First-principles data

- hydroxylated α-quartz SiO2(10-10) with 7.6 vicinal silanols nm⁻², etch step (*O)Si(OH)3 + H2O(g) → *OH + Si(OH)4(g) (H2O breaking the last Si-O back bond, with a neighbouring group of the surface as the proton's relay; once the site has reacted with 2 H2O), 1.31 nm² surface cell: rev-vdW-DF2//r2SCAN+rVV10 (remark: not checked against measurements) adsorption energy before reaction (negative if bound) -0.77 eV, reaction energy (from the separated reactants to the separated products) 0.75 eV, reaction energy (from the separated reactants to the separated products, at the best site found) 0.71 eV, reaction energy (from the separated reactants to the adsorbed products, before desorption) -0.30 eV, desorption energy of the gaseous product 1.04 eV